Computed values

formula, symmetry, method, volume [Å³ per atom]
Ti₂Mn₃LiO₁₀, P1, r2SCAN+U, 11.2
UCrSe₃, Pnma, DFT (r2SCAN), 22.7
Sr2Pd6ZnAs, C2/m, DFT (r2SCAN), 20.8
TiTaCrMn, F-43m, DFT (r2SCAN), 14.2
GaPt₂SrGe, P4/nmm, DFT (r2SCAN), 19.7
Au4In, Imma, DFT (r2SCAN), 18.6
Pu₄UO₁₀, I4/m, r2SCAN+U, 13.3
ZnMgBa, C2/m, DFT (r2SCAN), 32.1
NaFr₅I₆, C2/m, r2SCAN+rVV10, 54.4
Zr4PtZn, I422, DFT (r2SCAN), 20.1
SnRu₃Sc₄, R3̄m, DFT (r2SCAN), 17.6
NiLi₂Cs₂F₆, C2/m, r2SCAN+U, 14.8
PuScCa₂O₆, P2₁/c, DFT (r2SCAN), 13.2
AlZn₂Mg₄, R3̄m, DFT (r2SCAN), 19.5
ScZrZn2, Cmcm, DFT (r2SCAN), 18.4
La3CoTe, Pnma, r2SCAN+rVV10, 29.2